DFT results

MACE-MPA-0 (machine-learned potential) gives Nb2MnIn (space group P4/mmm) a bulk modulus of 131 GPa.
LDA gives VPd5Si (vanadium palladium silicide) (space group P4/mmm) a net spin moment of 0.2 μ_B/atom.
GGA-PBEsol predicts that La3In3Se2S4 (space group P1) has a polycrystalline transverse sound velocity of 1.588 km/s and an elastic-constant Debye temperature TD of 172.5 K.
GGA-PBEsol gives La6GdSe8 (space group Fm-3m) (-3.6% biaxial strain in the (001) plane, other dimensions held) a mean nearest-neighbour (NN) spacing of 2.889 Å, a min. La–1NN distance of 2.888 Å and a longest La bond length in the first coordination shell of 2.996 Å.
mBJ gives Zn5S3Se2 (space group R3m) (uniaxial strain ε = -2.25% along [0001]) a computed bandgap of 3.1 eV.
GGA-PBEsol gives the V-W-In compound V4WIn3 (space group P4/mmm) a mean atomic volume of 16 Å³ per atom.
revTPSS gives Pb2Sn3O8 (lead tin oxide) (space group C2/m) (remark: doubtful) a direction-averaged hole mass mh (harmonic mean) of 1.125 m₀.
SevenNet-0+D3(BJ) (machine-learned potential) predicts that ZrSb2O6F2 (space group P-3m1) has a lowest Γ-point phonon frequency excluding acoustic modes (imaginary reported as negative) of -28.48 cm^-1.